First-principles data

According to rev-vdW-DF2 on r2SCAN+rVV10 geometries, the reaction Si-N + H2O → Si-OH + H-N of one molecule with one Si-N bond in amorphous-phase Si4O5N2 (one site selected as typical, initial bond length 1.73 Å, attacked Si linked to 2 O and 2 N, leaving-group N to 3 Si at 107° and 129° to the bond being broken) (remark: the same calculation in r2SCAN+rVV10 missed its lab check on reaction energies; a learned potential made the glass; the attacked bond doesn't fully break) has an energy of reaction from the separated gas molecule and glass, negative when energetically favored of 0.86 eV.
At the optB88-vdW//rev-vdW-DF2 level, the CH3CNCH3* + O* → CH3NCCH2* + OH* step on the (10-11) surface of Ru (remark: not checked against measurements) shows a surface reaction energy ΔE, each adsorbate in its own cell of 0.35 eV.